Within LAK, tetragonal Al$_{4}$As$_{4}$BSb (I-4m2, No. 119) is found to have a formation energy from the elements of -0.23 eV atom⁻¹.
rhombohedral Al$_{3}$As$_{7}$B$_{2}$Ga$_{2}$ (R3m, No. 160) was studied in PET-OMat-S (machine-learned potential), where its formation energy from the elements equals -0.13 eV atom⁻¹.
Experimentally, HfO3Sr (Pnma) has a formation enthalpy of -3.6969 eV/atom (298 K). Within DFT (PBEsol), rhombohedral HfO$_{3}$Sr (R-3, No. 148) is found to have a formation energy from the elements of -3.35 eV atom⁻¹.
As measured, LiN3 (C2/m) has a formation enthalpy of 2.6 kcal/mol, or 0.0282 eV/atom (298 K). rhombohedral LiN$_{3}$ (R-3m, No. 166) was studied in MS2 (remark: doubtful: it includes the strain energy of another functional's geometry), where its formation energy from the elements equals -0.03 eV atom⁻¹.
Within DFT (r2SCAN), YAl2GaN4 (Pmm2) is found to have a formation energy from the elements of -1.25 eV atom⁻¹.
monoclinic AlGe$_{3}$Pt$_{4}$ (Pm, No. 6) was studied in DFT (r2SCAN), where its formation energy from the elements equals -0.63 eV atom⁻¹.
HfMoCN (P-6) was studied in hybrid DFT (HSE06) (remark: doubtful: it includes the strain energy of another functional's geometry), where its formation energy from the elements equals -0.48 eV atom⁻¹.
tetragonal Al$_{4}$PtRh$_{3}$ (P4/mmm, No. 123) was studied in WC, where its formation energy from the elements equals -1.02 eV atom⁻¹.